First-principles data

When a Ba atom occupying a Cs lattice site in cesium nitrite (space group P3121, #152) is calculated with r2SCAN with HSE06 band edges (remark: further charges may be stable), the classical barrier to nonradiative capture (hole capture at charge 0) is 0.22 eV.
When Cl on O's site in fergusonite LaNbO4 (space group C2/c) (site 8f at 0.24 0.47 0.18) is calculated with r2SCAN with HSE06 band edges (remark: further charges may be stable), the classical barrier to nonradiative capture (hole capture at charge 0) is 2.41 eV.
We ran r2SCAN with HSE06 band edges on a Zn atom occupying a Li lattice site in Li5ReO6 (space group C2/m, #12) (4g site at (0, 0.32, 0)) (remark: further charges may be stable) and found that its classical barrier to nonradiative capture (hole capture at charge 0) is 1.10 eV.
When Cl on O's site in β-AgVO3 (space group Cm) (site 2a at 0.43 0 0.85) is calculated with r2SCAN with HSE06 band edges (remark: further charges may be stable), the classical barrier to nonradiative capture (hole capture at charge 0) is 0.55 eV.